Computed values

| Crystal | Space group | System | Theory | Computed bandgap energy [eV] |
|---|---|---|---|---|
| Li2PdH4 | I4/mmm, tetragonal | +1.5% (001) biaxial strain | HSE06@PBE | 2.41 |